r2SCAN+D3(BJ)-ATM+SOC gives orthorhombic Al2Ga2InN5 (space group #44) (remark: doubtful: it includes the strain energy of another functional's geometry) a formation enthalpy of -0.93 eV atom⁻¹.
rVV10 predicts that rhombohedral GaInS2 (space group #160) (ε_[0001] = +1%, uniaxial) (remark: without LO-TO splitting) has a top zone-centre optical mode of 317 cm⁻¹.
HSE06 predicts that hexagonal Zr3TaC2N2 (space group #187) (remark: doubtful: it includes the strain energy of another functional's geometry) has a formation enthalpy of -1.29 eV atom⁻¹.
r²SCAN predicts that hexagonal Al2Zn3Y (space group #191) has a formation enthalpy of -0.27 eV atom⁻¹.
r²SCAN predicts that cubic InVF3 (space group #221) (-3% biaxial strain parallel to (111)) has a volume of 14.3 Å3/atom.
GGA-PBEsol gives tetragonal AgPt2Mo (space group #123) a direction-averaged resistivity scaling figure of merit (ρ0λ) of 9.412 10⁻¹⁶ Ω m², a (ρλ)_ab of 8.786 10⁻¹⁶ Ω m², an out-of-plane (c-axis) ρλ product of 10.98 10⁻¹⁶ Ω m², a VRH Poisson's ratio of 0.311, a polycrystalline P-wave velocity of 4.685 km s⁻¹ and a polycrystalline transverse sound velocity of 2.453 km s⁻¹.
r2SCAN+D3(BJ) predicts that Hg2PI2 (space group P-1) has a hole effective mass mh* harmonically averaged over directions of 1.112 m_0.
r²SCAN gives SrMgO2 (space group P3121) an electron effective mass m* of 0.41 m_0.
HSE06 gives Ge4SeTe3 (space group Cmmm) a theoretical band gap of 0.34 eV.
GGA-PBEsol gives trigonal Ga2Pd2SrBa (space group #164) a formation enthalpy of -0.61 eV atom⁻¹.
r²SCAN gives rock-salt MgSe (space group Fm-3m) (-1% uniaxial strain along [111]) a volume of 20.3 Å3/atom.
GGA-PBEsol predicts that monoclinic Sr2SiF8 (space group #12) (ε_[001] = +3%, uniaxial) has a volume of 14.3 Å3/atom.
EAM (force field) predicts that tetragonal Mo3W5 (space group #115) has a B0 of 280 GPa.
GGA-PBEsol gives cubic WFePb2O6 (space group #225) (lattice fixed to that of Ba2FeWO6) a min. optical phonon freq. at Γ (imag. as negative) of -121.3 cm⁻¹.
GGA-PBEsol gives tetragonal InZn2LiSe4 (space group #121) an elastic modulus C13 of 39.75 GPa, an elastic modulus C33 of 68.87 GPa, an elastic modulus C44 of 26.31 GPa, a VRH Poisson's ratio of 0.318, a polycrystalline P-wave velocity of 3.874 km s⁻¹ and a polycrystalline transverse sound velocity of 2.001 km s⁻¹.
HSE06 gives Au2CuSbSe4 (space group I-42m) (at 1 GPa) a theoretical band gap of 0.00 eV.
MACE-MPA-0 (machine-learned potential) gives tetragonal AuSc2O2 (space group #139) (remark: doubtful: it relaxed to a cell whose proportions differ from the given one's by over 8%) a volume of 15.5 Å3/atom.
GGA-PBEsol gives rhombohedral InAuPtBa (space group #160) an electron-phonon resistivity at 300 K of 22.3 μΩ cm.
GGA-PBEsol gives MoPdNi2Ge2 (space group P4mm) a formation enthalpy of -0.29 eV atom⁻¹.
PET-MAD-S 1.6 (machine-learned potential) gives tetragonal Cu2BaAs2 (space group #123) (lattice fixed to that of BaPd2As2) a min. optical phonon freq. at Γ (imag. as negative) of 65.02 cm⁻¹.
r²SCAN predicts that alpha-NaFeO2-type HfSrN2 has a volume of 14.3 Å3/atom.
GGA-PBEsol predicts that hexagonal CuAgRb2Te2 (space group #187) has a formation enthalpy of -0.55 eV atom⁻¹.
GGA-PBEsol gives rhombohedral CuCo3Ti2 (space group #166) a polycrystalline transverse sound velocity of 3.444 km s⁻¹ and a Debye temperature derived from elastic moduli of 499.0 K.
HSE06 gives K2ScF5 (space group P4/mmm) an electron effective mass m* of 0.63 m_0.